{"compound": "MgCuGe", "space_group": "P4/nmm, no. 129", "method": "DFT (r2SCAN)", "smallest principal value of ħω_p [eV]": 4.82, "solar absorption efficiency of a flat surface [%]": 40, "LSPR quality factor −ε′/ε″ (λ = 300 nm)": 0.50, "reflectance (300 nm) [%]": 60, "light transmittance τv of a layer of thickness 10 nm under daylight illumination [%]": 55, "difference in reflectivity between polarization directions at a wavelength of 300 nm [points]": 3}
{"compound": "stannite Cu2HgSiTe4", "space_group": "I-42m", "method": "hybrid DFT (HSE06)", "volume per atom [A^3/atom]": 28.2}
{"compound": "K2AuNbO4", "space_group": "Amm2, no. 38", "method": "DFT (r2SCAN)", "total magnetic moment per atom [μ_B/atom]": 0.00}
{"compound": "LiW2N4H3", "space_group": "Pm", "method": "vdW-DF3-opt2", "calculated band gap Eg [eV]": 1.25}
{"compound": "dibarium nitride", "space_group": "R-3m, no. 166", "method": "r²SCAN+rVV10, for the best-conducting or the mean polarisation", "photon energy for an interband contribution of 1 to the imaginary permittivity (light polarized along the best-conducting direction or polarization-averaged) [eV]": 0.32}
{"compound": "CsYBeTe3", "space_group": "Cmcm", "method": "DFT (r2SCAN)", "volumetric mass density [g/cm3]": 4.74, "decomposition energy (negative if stable) [meV atom⁻¹]": 17, "energy of cohesion [eV atom⁻¹]": 3.82}
{"compound": "NaSrTl2", "space_group": "Fm-3m, no. 225", "method": "DFT-PBEsol", "heat of formation [eV atom⁻¹]": -0.29}
{"compound": "Na2TeO4", "space_group": "C2/m", "method": "DFT (r2SCAN)", "total magnetic moment per atom [μ_B/atom]": 0.00}
{"compound": "Sr2Re3O12Cl", "space_group": "P-1, no. 2", "method": "r²SCAN, of the electrons alone, at long wavelengths", "refraction index": 1.620, "birefringence Δn": 0.042}
{"compound": "SbOF3", "space_group": "P-1, no. 2", "method": "hybrid DFT (HSE06)", "calculated band gap Eg [eV]": 4.42}
{"compound": "RbNaBe2F6", "space_group": "P1, no. 1", "method": "r²SCAN+rVV10", "total magnetic moment per atom [μ_B/atom]": 0.00}
{"compound": "AuTlPb", "space_group": "F-43m, no. 216", "method": "PBEsol with the coupling to phonons", "γ [mJ/(mol K²)]": 5.09}
{"compound": "LuRhGe3", "space_group": "I4mm, no. 107", "method": "a learned potential, which relaxed it where DFT didn't", "MLIP-optimized volume [A^3/atom]": 18.26, "ΔEf (MLIP-only relaxation) [eV atom⁻¹]": -0.546, "energy above the convex hull after relaxation with a machine-learned potential alone [meV atom⁻¹]": 120}
{"compound": "SrSnN2", "space_group": "R-3m, no. 166", "method": "r²SCAN+rVV10", "volumetric mass density [g/cm3]": 6.80, "decomposition energy (negative if stable) [meV atom⁻¹]": 55, "energy of cohesion [eV atom⁻¹]": 4.26}
{"compound": "KNaH2", "space_group": "I41/amd, no. 141", "method": "HSE06+D3", "calculated band gap Eg [eV]": 4.33}
{"compound": "CaNiGeH", "space_group": "P4/nmm, no. 129", "method": "DFT (r2SCAN)", "unscreened plasma frequency ωp from the r²SCAN functional [eV]": 4.34, "electrical resistivity of a square nanowire 8 nm wide at room temperature (r2SCAN) [μΩ·cm]": 27.6, "electron-phonon resistivity at 77 K in the Ziman approximation [μΩ·cm]": 4.94, "temperature coefficient of the phonon-limited resistivity at room temperature in r2SCAN [% per K]": 0.36, "electron transport lifetime τtr at room temperature (Drude model, r2SCAN) [fs]": 9.8, "maximum-to-minimum directional resistivity ratio from the r²SCAN functional": 9.41}
{"compound": "CsSn5", "space_group": "P6/mmm", "method": "DFT-PBEsol", "total magnetic moment per atom [μ_B/atom]": 0.00}
{"compound": "PdTeI", "space_group": "P42/mmc", "method": "r²SCAN+rVV10", "smallest principal value of ħω_p [eV]": 1.25, "solar absorption efficiency of a flat surface [%]": 46, "LSPR quality factor −ε′/ε″ (λ = 633 nm)": 0.00, "reflectance (633 nm) [%]": 56}
{"compound": "Cr5B3", "space_group": "I4/mcm, no. 140", "method": "DFT (r2SCAN)", "hyperbolic bandwidth [eV]": 0.00, "chroma C*": 1, "CIE 1976 lightness (L*)": 77, "color coordinate a*": 1, "b*": -1, "smallest principal value of ħω_p [eV]": 4.41}
{"compound": "monoclinic digallium triselenide", "observed": "band gap = 1.98 eV (β, 300 K, electrical)", "method": "hybrid DFT (HSE06)", "calculated lowest direct bandgap [eV]": 2.12}
{"compound": "HfBeB", "space_group": "Pmmm, no. 47", "method": "anisotropic Eliashberg theory in PBEsol", "critical temperature within the anisotropic Migdal–Eliashberg formalism [K]": 1.5}
{"compound": "tungsten(VI) oxytetrabromide", "space_group": "I4, no. 79", "method": "hybrid DFT (HSE06)", "calculated lowest direct bandgap [eV]": 1.81, "calculated band gap including spin-orbit coupling [eV]": 1.58}
{"compound": "α-niobium dioxide", "observed": "static permittivity = 28 (low-temperature phase (distorted rutile), in the basal plane, 298 K, IR reflectance oscillator fit)", "method": "DFT (r2SCAN)", "static dielectric constant": 30.9}
{"compound": "MgCd2TeO6", "space_group": "P21/c, no. 14", "method": "DFT (r2SCAN)", "electronic dielectric permittivity εel (r2SCAN meta-GGA)": 3.99}